monocation [Hf(C3H2O4)(OH)(H2O)5]⁺ in water solution, square antiprismatic, singlet, ligand bound by 2 carboxyl O; ligand, in any protonation state: malonate | ωB97M-V/SMD//B3LYP-D4 with no outer waters | min. WBI, Hf–O(ligand carboxyl): 0.49 | highest WBI among the bonds from Hf to the ligand's carboxyl O atoms: 0.50 | Hf–OH Wiberg bond index: 0.81 | lowest Hf–O(H2O) WBI: 0.32 | highest Wiberg bond index (WBI) between Hf and a coordinated water molecule: 0.38